Simulation summary

- wurtzite AlN in P6₃mc, vanadium substituting for Al, charge 0, spin 1, about C3v symmetry, nucleus: N with 3 Al at 1.87 to 1.89 Å and 1 V at 1.97 Å, 1.97 Å from the atom with the most spin, mean of 3 alike: r2SCAN on HSE06 geometries (remark: in a test radical the isotropic part was over 25% off the all-electron value) ¹⁴N Fermi contact hyperfine constant -1.90 MHz, nitrogen-14 anisotropic hyperfine parameter (A∥ − a)/2 -0.47 MHz